When the water-solvated [TiCl₂(OH)(H₂O)₃] complex (octahedral, S = 1/2) is calculated with ωB97M-V/SMD//B3LYP-D4 with no outer waters, the intrinsic atomic orbital charge on Ti is 1.22 e, the mean intrinsic atomic orbital charge per Cl ligand is -0.65 e, the mean intrinsic atomic orbital charge per water ligand is 0.16 e, the intrinsic atomic orbital charge on the hydroxide ligand is -0.41 e, the intrinsic atomic orbital charge on the most positive H is 0.435 e and the spin population on Ti is 0.98.
We ran r2SCAN ΔSCF on r2SCAN+rVV10 geometries on a surface N atom (bonded to 3 Si, and to Hf of the adsorbate; 0.3 Å above the adsorbate-free surface's top heavy atom) beside intact adsorbed Hf(NMe2)4 on bare (101̄0) face of beta-Si₃N₄ (areal coverage of 0.76 per square nanometer) (remark: its lab check passed, but had no case like this; at best metastable, as a reacted form is lower; a bond of the surface opens) and found that its core-level N 1s binding energy (from the vacuum level of the adsorbate-free surface, calibrated to one measured line) is 404.18 eV, its core-level N 1s binding-energy shift (relative to the substrate's own line) is 0.67 eV, its initial-state part of the N 1s shift (relative to the substrate's own line) is 0.86 eV and its final-state (screening) part of the N 1s shift (relative to the substrate's own line) is -0.19 eV.
When the surface reaction Ru(acac)2(CO)₂* -> Ru(acac)(CO)₂* + acac* on the (101̄5) surface of Ru precovered with 5.9 NH per nm² (1.69 nm² cell, acac: acetylacetonate) is calculated with harmonic transition-state theory on rev-vdW-DF2 (remark: this method missed its lab check on clean surfaces' barriers; the layer rearranges into a higher form than its reference, and a lower one may exist; the search may have missed a lower arrangement of the layer; DFT didn't follow the whole path; may be too fast, as any rise to the separated fragments isn't counted), the log10 of the forward rate constant in s⁻¹ (200 °C) is -2.5, the log10 of the forward rate constant in s⁻¹ (300 °C) is 0.6, the log10 of the forward rate constant in s⁻¹ (400 °C) is 2.8 and the log10 of the reaction probability per collision from the gas (300 °C, if the layer doesn't block it) is -0.7.
When N on P's site next to a vacancy of P in zinc-blende InP (F-43m) (in its lowest form at each charge) is calculated with HSE06 (remark: an unsure charge correction), the pressure coefficient of the transition level's height above the valence band (+3/+1) is -110 meV/GPa and the pressure coefficient of the transition level's depth below the conduction band (+3/+1) is 198 meV/GPa.
We ran detailed balance with unit sticking on optB88-vdW//rev-vdW-DF2 on TiCl₄ adsorbed on the Si/Ti-terminated Ti₅Si₃(0001) surface (remark: the same calculation in rev-vdW-DF2 missed its lab check on binding energies; the program warned about an electronic state) and found that its log10 of the desorption rate constant in s⁻¹ (200 °C) is -11.8, its log10 of the desorption rate constant in s⁻¹ (300 °C) is -6.8 and its log10 of the desorption rate constant in s⁻¹ (400 °C) is -3.4.
We ran LAK on r2SCAN geometries on an In atom (neighbours O at 2.20, 2.20, 2.24, 2.28 and 2.37 Å; nearest metal Zn at 2.99 Å; 2.13 Å from the defect) with the most spin in its sphere at an O vacancy with one H 2.9 Å away (charge 0; as H on metal; the missing O was bonded to 3 In; the metals nearest to the vacant site are In at 2.1 Å, In at 2.5 Å, In at 2.6 Å, Ga at 2.7 Å and Ga at 3.1 Å) in amorphous In-Ga-Zn oxide (In:Ga:Zn = 2:1:3) (remark: not checked against measurements; a learned potential made the glass; the structure isn't a minimum in HSE06; it may ionize in a larger cell; the isotropic part lacks core polarization; this form is never the stable one in HSE06) and found that its isotropic ¹¹⁵In hyperfine coupling is 4769 MHz, its principal ¹¹⁵In hyperfine value (smallest in size) is 4692 MHz, its principal ¹¹⁵In hyperfine value (middle in size) is 4695 MHz and its principal ¹¹⁵In hyperfine value (largest in size) is 4922 MHz.
We ran PBEsol on Sb 3-atom cluster supported on TiN(111) with a complete F layer occupying the next layer of N sites (lowest-energy isomer identified, without surface reaction) (remark: the same calculation in r2SCAN+rVV10 missed its lab check; an idealized termination) and found that its binding energy per atom against free atoms (positive if bound) is 2.06 eV.
When the reaction Rh(acac)(cod)* + H* → Rh(cod)* + Hacac* on Rh(211) precovered with 11.2 H per nm² (1.78 nm² cell, Hacac: acetylacetone (enol), acac: acetylacetonate, cod: 1,5-cyclooctadiene) is calculated with RPBE//rev-vdW-DF2 (remark: the barrier may be too high, as the path starts above the reactants' lowest state; the barrier may be too low, as DFT didn't follow the whole path; DFT didn't follow the whole path), the activation barrier from the separately adsorbed reactants is 0.76 eV.
When a C atom (in C9H24HfN3; bonded to 3 H and N; one of 3 alike) of the adsorbed product of the step O-H* + Hf(NEtMe)4 → O-Hf(NEtMe)3* + HNEtMe on hydroxylated (0001) surface of α-Al₂O₃ with OH coverages of 5.1 nm⁻² (terminal) and 5.1 nm⁻² (bridging) (areal coverage of 0.73 per square nanometer) is calculated with HSE06 ΔSCF on r2SCAN+rVV10 geometries (remark: not checked against measurements; the product may have lower forms), the core-level C 1s binding-energy shift (relative to C bonded to 3 H and N in gaseous Hf(NEtMe)4, a mean over 4 such atoms) is -0.43 eV.
We ran a mean-field microkinetic model on rev-vdW-DF2 (worse than guessing on published processes) on thermal ALD of RhSi on Si-terminated MnP-type RhSi(011) (b < a < c) using [RhCl(PF₃)₂]2 followed by SiH₃N(CH₃)₂ (doses: 10 Pa for 2 s then 100 Pa for 10 s, with 5 s purges) (remark: this model missed its lab check; growth from the precursor alone may be false; some by-products' volatility is assumed; saturation is unsure, as dense layers rebuild the surface; the precursor may go on decomposing, so the real window may end far lower; the film may be impure; the window has gaps; a dose's limit may be the assumed depth at some temperatures; near this end, the deposit may be partly another silicide or the metal) and found that its lowest temperature of the ALD window (scanned from 50 to 400 °C) is 225 °C.
We ran rev-vdW-DF2 on CH2N adsorbed on Ru/Si-terminated CsCl-type RuSi(110) precovered with 14.4 Si per nm² (0.97 nm² cell) and found that its shortest bond from adsorbate C to surface Si is 1.97 Å, its shortest bond from adsorbate N to surface Si is 1.78 Å, its C-H bond length within the adsorbate is 1.10 Å and its C-N bond length within the adsorbate is 1.47 Å.
We ran r2SCAN on an O atom (bonded to 2 In and 2 Zn at 1.96 to 2.27 Å) in amorphous In-Zn mixed oxide with a molar In-to-Zn ratio of 2:1 (quenched, defect-free, sample ID 5) (remark: such values missed their lab check; a learned potential made the glass) and found that its quadrupole coupling C_Q of ¹⁷O is -1.90 MHz and its field-gradient asymmetry η is 0.53.
We ran r2SCAN+rVV10 with HSE06 band edges on substitutional O on the S site in stibnite Sb₂S₃ (Pnma, no. 62) (substitutional on Wyckoff letter c (multiplicity 4), antimony coordination number 3, mean neighbour distance 2.63 Å) (remark: a lower state may be missing; a charge may not be stable; a further charge may be stable) and found that its highest stable charge is 0.00 e and its lowest stable charge is -2 e.
We ran HISS on an interface-near V_Si beneath pseudomorphically strained Ge on Si(001) (2.1 Å into the Si from interface 1, at a site bonded to 4 Si, Fermi level at the VBM of Ge, against Si) (remark: one site in one model; a nearby site is lower; a lower state of another sort isn't counted; not checked against measurements) and found that its formation energy (charge 0) is 4.71 eV.
When substitutional Sb on the Ga site in CuAu-type In₀.₅Ga₀.₅As (M_tot = 0 μ_B at q = +2, M_tot = 1 μ_B at q = +1) is calculated with HSE06, the mass-weighted displacement ΔQ between the charge states (+2/+1) is 2.51 amu^½ Å and the largest displacement of an atom between the charge states (+2/+1) is 0.13 Å.
When an O atom (neighbours Ga at 1.82 Å (which has 5 O), In at 2.08 Å (5 O), In at 2.27 Å (5 O); 3.35 Å from the defect) at an O vacancy with one H 2.7 Å away (charge 0; as H on metal; the missing O was bonded to 2 In and 2 Ga; the metals nearest to the vacant site are In at 1.9 Å, Ga at 2.1 Å, In at 2.2 Å, Ga at 2.5 Å and Ga at 3.6 Å) in amorphous In-Ga mixed oxide with a molar In-to-Ga ratio of 2:1 is calculated with LAK on r2SCAN geometries (remark: a learned potential made the glass; this form is never the stable one in HSE06), the net s spin on the atom (in its PAW sphere) is 0.004 electrons and the net p spin on the atom (in its PAW sphere) is 0.037 electrons.